monoclinic Pd8Ga2Bi (space group C2/m, monoclinic) by r2SCAN meta-GGA → absorptive part of the interband relative permittivity at 3 eV 11, absorptive part of the interband relative permittivity at 5 eV 6.4
triclinic C12H44N4O16P4 (space group P-1, triclinic) by r2SCAN+rVV10 → ΔEf -0.76 eV atom⁻¹
triclinic Ag2PdAuCl8 (space group P-1, triclinic) by HSE06 hybrid DFT → calculated single-spin-channel band gap 1.33 eV
monoclinic CsAg3S2 (space group C2/m, monoclinic) by r2SCAN shifted to the HSE06 gap → long-wavelength index of refraction 2.51, high-frequency relative permittivity 6.30, index of refraction at 589 nm 2.71, long-wavelength Δn 0.079, 589 nm birefringence 0.144, direct absorption onset at α = 1 μm⁻¹ 1.38 eV
tetragonal K4TlF5 (space group I4/m, tetragonal) by r2SCAN meta-GGA → mh (∥ ab) 23 m0, hole eff. mass (c direction) 0.47 m0
monoclinic Er4Ni2InGe4 (space group C2/m, monoclinic) by r2SCAN meta-GGA → single-crystal elastic constant C11 181 GPa, single-crystal elastic constant C12 70.4 GPa, single-crystal elastic constant C13 41.6 GPa, single-crystal elastic constant C22 180 GPa, single-crystal elastic constant C23 64.0 GPa, single-crystal elastic constant C33 189 GPa
V4GaC2S (space group P-6m2) by r2SCAN meta-GGA → orbital-resolved DOS at EF for V 3d (eV⁻¹ per V atom) 1.18, orbital-resolved DOS at EF for Ga 4s (eV⁻¹ per Ga atom) 0.017, orbital-resolved DOS at EF for Ga 4p (eV⁻¹ per Ga atom) 0.14, orbital-resolved DOS at EF for C 2p (eV⁻¹ per C atom) 0.059, orbital-resolved DOS at EF for S 3p (eV⁻¹ per S atom) 0.099
LiCmOSe (space group P4/nmm) by r2SCAN meta-GGA → mean Bader atomic volume of lithium 3.5 Å3, average QTAIM atomic volume of Cm 18.6 Å3, mean Bader atomic volume of oxygen 12.2 Å3, mean Bader atomic volume of selenium 36.7 Å3
SrSi(BO3)2 (space group R-3) by r2SCAN meta-GGA → mean atomic volume 10.2 A^3/atom
monoclinic HfCl4 (space group C2/c, monoclinic) by r2SCAN+rVV10 → ΔE(VB1–VB2) 0.00 eV
tetragonal TiRh5P (space group P4/mmm, tetragonal) by r2SCAN meta-GGA → principal EFG component Vzz at the Ti site -1.20 ×10²¹ V/m², asymmetry parameter η of the Ti EFG tensor 0.00, Ti NQCC (absolute value) 7.19 MHz, maximum titanium nuclear quadrupole resonance (NQR) frequency 1.54 MHz, principal EFG component Vzz at the P site 1.94 ×10²¹ V/m², asymmetry parameter η of the P EFG tensor 0.00
La2Ir3CuSi4 (space group P-4m2) by r2SCAN meta-GGA → K0 157 GPa
triclinic C13H15NO4 (space group P-1, triclinic) by r2SCAN+rVV10 → single-crystal elastic constant C24 1.5 GPa, single-crystal elastic constant C25 1.0 GPa, single-crystal elastic constant C26 4.0 GPa, single-crystal elastic constant C34 -0.6 GPa, single-crystal elastic constant C35 -4.2 GPa, single-crystal elastic constant C36 2.4 GPa
Rh4Ir5 (space group I4/mmm) by r2SCAN meta-GGA → ħω_p (intraband, unscreened) 7.70 eV, unscreened plasma energy (minimum over polarisation directions) 7.55 eV, −Re(ε)/Im(ε) at a wavelength of 633 nm 0.76, solar energy absorption of an opaque layer 18 %, light transmittance τv of a 10 nm layer 8 %, hyperbolic bandwidth 0.00 eV
tetragonal LaMg6Ge2 (space group P4/mmm, tetragonal) by r2SCAN meta-GGA → absorption cross section per unit volume of a small sphere in water from 400 to 700 nm 12 μm²/μm³, absorption cross section per unit volume of a small sphere in water from 700 to 1350 nm 3.8 μm²/μm³
orthorhombic La2CuInS5 (space group Cmc21, orthorhombic) by r2SCAN meta-GGA → single-crystal elastic constant C44 29.2 GPa, single-crystal elastic constant C55 37.0 GPa, single-crystal elastic constant C66 37.6 GPa